Calculated properties

When Rb2Zn3O4 (rubidium zinc oxide) in C2/c, monoclinic is calculated with an optimally tuned hybrid (PBE-based), the tuned share of exact exchange at short range is 25.5 % and the spread of the Wannier function that it's tuned on is 1.55 Å². When Mg2Ga2Te2S3 in P-3m1, trigonal is calculated with r²SCAN+rVV10, the computed least direct gap is 2.29 eV. When K3Cd2SbO6 in C2/m, monoclinic is calculated with Boltzmann equation in the hybrid HSE06, the share of the lattice thermal conductivity that is tunnelling between modes at 300 K by the Boltzmann equation in HSE06 is 9.00 %, the ratio of the best direction's lattice thermal conductivity to the worst's at 300 K by the Boltzmann equation in HSE06 is 1.40, the lattice thermal conductivity in HSE06 at 300 K in the worst direction is 2.80 W/(m K), the mean width of the phonons, as a share of their frequency, at 300 K by the Boltzmann equation in HSE06 is 3.60 % and the mean lattice thermal conductivity at 300 K by the Boltzmann equation in HSE06 is 3.47 W/(m K). We ran r²SCAN+rVV10 on Cu2GeTe2Se in Imm2, orthorhombic and found that its shear modulus is 25 GPa and its Young's modulus is 67 GPa. When intermetallic Y2MgPd2 in P4/mbm, tetragonal is calculated with r2SCAN, the shear modulus is 27 GPa and the Young's modulus is 72 GPa. We ran r2SCAN on ordered Zr0.5Ti0.5Pt3 in P63/mmc, hexagonal and found that its spin polarisation of the current, negative for the minority spin is 0.00 %, its lowest plasma frequency of any direction is 1.37 eV, its highest plasma frequency of any direction is 2.42 eV, its resistivity times mean free path is 75.0 10⁻¹⁶ Ω m², its resistivity times mean free path, along the best axis is 38.7 10⁻¹⁶ Ω m² and its resistivity times mean free path, along the worst axis is 141.4 10⁻¹⁶ Ω m². We ran r2SCAN on Ca3Mo2O7 (calcium molybdenum oxide) in Cmc21, orthorhombic and found that its largest longitudinal piezoelectric strain coefficient is 5.0 pC/N, its largest longitudinal piezoelectric stress coefficient is 0.43 C/m², its largest transverse coefficient e31,f of a clamped film is 0.57 C/m², its hydrostatic piezoelectric coefficient is 0.6 pC/N, its least principal strain coefficient in a field along the polar axis is -3.8 pC/N and its largest piezoelectric shear coefficient is 6.5 pC/N. We ran r2SCAN on Sr2FeAlPO3 in P4/nmm and found that its net moment is 0.00 μB/atom.